Simulation summary

triclinic Al₃Cu₂Ti₅ (P1̄), neutral Cu-on-Ti antisite (next to 8 Al and 4 Ti), 30-atom host supercell, chemical potentials taken from the elemental phases by hybrid DFT (HSE06) (remark: doubtful: it includes the strain energy of another functional's geometry) -> defect formation energy 0.8 eV
triclinic ordered ZnS₀.₅Se₀.₅ (P1), neutral S vacancy (site 3 of 3), 36-atom host supercell, chemical potentials taken from the elemental phases by hybrid DFT (HSE06) (remark: doubtful: it includes the strain energy of another functional's geometry) -> defect formation energy 3.9 eV
orthorhombic ZnCu₂Y (Pnma), neutral Y-on-Cu antisite (9-fold site), 32-atom host supercell, chemical potentials taken from the elemental phases by DFT (r2SCAN) -> defect formation energy 1.8 eV
orthorhombic K₂HN₃C₃O₃ (Cmcm), neutral H self-interstitial, 24-atom host supercell, chemical potentials taken from the elemental phases by DFT (r2SCAN) -> defect formation energy 2.0 eV
orthorhombic HfGeO₄ (Cmmm), neutral O vacancy (next to 1 Ge and 2 Hf), 24-atom host supercell, chemical potentials taken from the elemental phases by DFT-PBEsol -> defect formation energy 5.3 eV
RbHS (R3m), neutral Rb interstitial, 36-atom cell, from the pure elements by optPBE-vdW (remark: doubtful: it includes the strain energy of another functional's geometry) -> defect formation energy 1.9 eV
monoclinic AlTlI₄ (P2₁/c), neutral He at an interstitial site, 24-atom host supercell, chemical potentials taken from the elemental phases by WC (remark: doubtful: it includes the strain energy of another functional's geometry) -> defect formation energy 0.0 eV
FrMnBr3 (P63/mmc), neutral Mn interstitial, 30-atom cell, from the pure elements by DFT (r2SCAN) (remark: not the ground state) -> defect formation energy 3.4 eV